Simulation summary

r2SCAN+rVV10 predicts that C5H10N2S5 (space group P-1) has an energy above hull of 148 meV/atom, a cohesive energy of 4.03 eV/atom and a density of 1.66 g/cm³.
r2SCAN gives Na4CmO4 (space group C2/m) an energy above hull of 22 meV/atom, a cohesive energy of 4.16 eV/atom, a density of 4.96 g/cm³, a net moment of 0.00 μB per formula unit and a formation energy with spin-orbit coupling of -2.025 eV/atom.